W(110) (clean surface), reaction Hf(NMe2)4 → C8H23HfN4* + H* (by C-H scission; Hf(NMe2)4 = tetrakis(dimethylamido)hafnium) at a full inhibitor layer of butyl(dimethylamino)dimethylsilane (bound by SiMe2(nBu)(NMe2) → SiC8H20N* + ½ H2; 2.0 per nm²), less one molecule per cell,, in-plane cell area 1.48 nm² | r²SCAN+rVV10 (remark: not checked against measurements; other bonds change too) | reaction energy (from the separated reactants to the adsorbed products) -1.65 eV
NH₂N* → NH₂* + N* on ε-TaN(10-11) (N-terminated) | rev-vdW-DF2 (remark: not checked against measurements) | reaction energy (each species adsorbed separately) -2.18 eV